Calculated properties

Formula, Space group, Case, Method, Result
NbIrCuAl, F4̄3m, -, optB88-vdW, density of states within about 0.2 eV of the Fermi level 0.212 states/eV per atom; mean Fermi velocity 1.658 10⁵ m/s; shear modulus (Hill average) 27.18 GPa; Young's modulus (Hill average) 77.91 GPa; elastic constant C11 199.4 GPa; elastic constant C12 192.6 GPa
3C-Ag, -, biaxially strained by -1.5% in the (111) plane, SCC-DFTB (tight binding), "density of states within about 0.2 eV of the Fermi level 0.332 states/eV per atom; mean Fermi velocity 11.77 10⁵ m/s; energy relative to the unstrained cell 3.955 meV/atom; mean in-plane stress, positive in tension -2.334 GPa"
LaScS₂, R3m, -, rSCAN, density of states within about 0.2 eV of the Fermi level 0.327 states/eV per atom
RhPdO2, R-3m, -, DFT-PBEsol, "density of states within about 0.2 eV of the Fermi level 0.164 states/eV per atom; mean Fermi velocity 5.355 10⁵ m/s; Drude plasma energy (in the basal plane) 4.036 eV; Drude plasma energy (along c) 0.356 eV; resistivity times mean free path, ρλ (mean over directions) 25.40 10⁻¹⁶ Ω m²; resistivity times mean free path, ρλ (in the basal plane) 17.00 10⁻¹⁶ Ω m²"
Mg₄NbO₅, I4/m, -, DFT-r2SCAN, density of states within about 0.2 eV of the Fermi level 0.525 states/eV per atom
La₂Cu₂GeSn, P6̄m2, -, SG4, density of states within about 0.2 eV of the Fermi level 0.379 states/eV per atom
Ge₂MnSe₄, R3̄m, -, DFT-r2SCAN, density of states within about 0.2 eV of the Fermi level 0.381 states/eV per atom; spin polarisation near the Fermi level 49.28 %; largest spin moment on one atom 3.922 μB
IrIn₆, P4/mmm, biaxially strained by -3% in the (110) plane, DFT-r2SCAN, "density of states within about 0.2 eV of the Fermi level 0.425 states/eV per atom; mean in-plane stress, positive in tension -1.956 GPa"
BaPdGa₃, I4mm, -, LAK, density of states within about 0.2 eV of the Fermi level 0.437 states/eV per atom
L1₂-ordered Pd₃Ag, -, biaxially strained by -0.75% in the (001) plane, DFT-HSE06, "density of states within about 0.2 eV of the Fermi level 0.748 states/eV per atom; energy relative to the unstrained cell 0.424 meV/atom; mean in-plane stress, positive in tension -0.798 GPa"
SnSi3, Pmma, -1% uniaxial strain along [001], DFT (LDA), density of states within about 0.2 eV of the Fermi level 0.108 states/eV per atom
rock-salt HgO, -, -, rev-vdW-DF2, density of states within about 0.2 eV of the Fermi level 0.405 states/eV per atom; mean Fermi velocity 3.033 10⁵ m/s
Zr₂HgN, Cmcm, -, r²SCAN+D3(BJ)+SOC, density of states within about 0.2 eV of the Fermi level 0.469 states/eV per atom
TiNbAu, P4/nmm, under uniaxial strain of +0.8% in the [100] direction, r²SCAN+rVV10, "density of states within about 0.2 eV of the Fermi level 0.853 states/eV per atom; energy relative to the unstrained cell 0.381 meV/atom; uniaxial stress, positive in tension 1.012 GPa"
Si₄GeSn₃, Cm, -, PBEsol+SOC, density of states within about 0.2 eV of the Fermi level 0.041 states/eV per atom
fcc Cu, -, under uniaxial strain of -1% in the [110] direction, DFT-HSE06, density of states within about 0.2 eV of the Fermi level 0.223 states/eV per atom; mean Fermi velocity 14.53 10⁵ m/s
Mg₂LaS₃, P3̄m1, -, r²SCAN+SOC, density of states within about 0.2 eV of the Fermi level 0.292 states/eV per atom
Ti₃NbMoSi₃, P4mm, -, DFT-PBEsol, density of states within about 0.2 eV of the Fermi level 0.817 states/eV per atom
ZnScZr2, P4mm, on the lattice of MgScZr2, DFT (LDA), density of states within about 0.2 eV of the Fermi level 1.167 states/eV per atom; mean Fermi velocity 1.941 10⁵ m/s
TiTaW₄, Cmmm, -, TM, density of states within about 0.2 eV of the Fermi level 0.702 states/eV per atom
Ag₃AuInSn, P3m1, -, DFT-r2SCAN, "density of states within about 0.2 eV of the Fermi level 0.331 states/eV per atom; Drude plasma energy (mean over directions) 7.024 eV; Drude plasma energy (in the basal plane) 7.274 eV; Drude plasma energy (along c) 6.494 eV; resistivity times mean free path, ρλ (mean over directions) 11.30 10⁻¹⁶ Ω m²; resistivity times mean free path, ρλ (in the basal plane) 10.71 10⁻¹⁶ Ω m²"
TiW₃, P2/m, -, DFT-PBEsol, "density of states within about 0.2 eV of the Fermi level 0.899 states/eV per atom; mean Fermi velocity 4.101 10⁵ m/s; Drude plasma energy (mean over directions) 6.494 eV; resistivity times mean free path, ρλ (mean over directions) 7.103 10⁻¹⁶ Ω m²"
VCu₂Zn, P4/mmm, -, SCAN+rVV10, density of states within about 0.2 eV of the Fermi level 0.674 states/eV per atom; mean Fermi velocity 4.562 10⁵ m/s
Nb₃Ni₂, I4/mmm, -, r²SCAN-L, density of states within about 0.2 eV of the Fermi level 0.958 states/eV per atom
Ir4NiSi2, R-3m, +4.5% biaxial strain in the (0001) plane, LAK, density of states within about 0.2 eV of the Fermi level 0.615 states/eV per atom
IrO₂, P4₂/mnm, biaxially strained by -1.2% in the (110) plane, optB88-vdW, density of states within about 0.2 eV of the Fermi level 0.481 states/eV per atom
ScCu₄Zn, F4̄3m, -, DFT-r2SCAN, density of states within about 0.2 eV of the Fermi level 0.465 states/eV per atom
Ba2Mg3Zn, R-3m, -, DFT-PBEsol, "density of states within about 0.2 eV of the Fermi level 1.055 states/eV per atom; Drude plasma energy (mean over directions) 3.521 eV; Drude plasma energy (in the basal plane) 3.422 eV; Drude plasma energy (along c) 3.711 eV; resistivity times mean free path, ρλ (mean over directions) 14.13 10⁻¹⁶ Ω m²; resistivity times mean free path, ρλ (in the basal plane) 15.23 10⁻¹⁶ Ω m²"
MoIrGeSi, Cmmm, -, DFT-PBEsol, density of states within about 0.2 eV of the Fermi level 0.549 states/eV per atom; shear modulus (Hill average) 73.05 GPa; Young's modulus (Hill average) 198.7 GPa; Poisson's ratio (Hill average) 0.360; longitudinal speed of sound in a polycrystal 5.350 km/s; transverse speed of sound in a polycrystal 2.500 km/s
Pd2P, Fm-3m, on the lattice of Cu2P, TPSS, density of states within about 0.2 eV of the Fermi level 0.605 states/eV per atom; mean Fermi velocity 6.243 10⁵ m/s
ScIrGa2, Cmcm, "+3% uniaxial strain along [010], other dimensions held", DFT-PBEsol, "density of states within about 0.2 eV of the Fermi level 0.631 states/eV per atom; energy relative to the unstrained cell 9.341 meV/atom; uniaxial stress, positive in tension 5.780 GPa"
Nb₃As, Pm3̄n, -, r²SCAN+SOC, density of states within about 0.2 eV of the Fermi level 0.503 states/eV per atom